compound & symmetry & system & functional & remark & E$_{f}$ [eV] \\
\hline
Al1 Ga3 In4 Se8 & No. 111 & neutral antisite Al on the In sublattice, relative to the pure elements, supercell of 32 atoms & DFT (PBEsol) & - & 0.40 \\
Ta2Nb5 & C2/m & neutral Nb-on-Ta antisite, 28-atom cell, Nb-rich & mBEEF & doubtful: it includes the strain energy of another functional's geometry & 0.00 \\
As2 Ba1 Ir1 Mn1 & No. 119 & neutral antisite Mn on the Ir sublattice, relative to the pure elements, supercell of 25 atoms & DFT (PBEsol) & not the ground state; doubtful & -0.02 \\
famatinite-type In$_{3}$GaAs$_{4}$ & - & neutral antisite In on the Ga sublattice, relative to the pure elements, supercell of 32 atoms & r2SCAN meta-GGA & - & 0.15 \\
Bi1 Mg4 Sn3 Sr2 & No. 115 & neutral vacant Mg site (site 2 of 3), relative to the pure elements, supercell of 30 atoms & SevenNet-0 (machine-learned potential) & - & 0.84 \\
Mg8 Pt6 Sc1 & No. 148 & neutral vacant Mg site (11-fold site), relative to the pure elements, supercell of 30 atoms & PET-OMat-S (machine-learned potential) & - & 2.09 \\
PtNi6AgAl8 & Cmmm & neutral Ni vacancy (site 3 of 3), 32-atom cell, from the pure elements & GAM & doubtful: it includes the strain energy of another functional's geometry & 2.63 \\
Cd1 Cl6 Cs1 Sc1 & No. 149 & neutral Cd self-interstitial, relative to the pure elements, supercell of 27 atoms & r²SCAN+D3(BJ) & - & 1.22 \\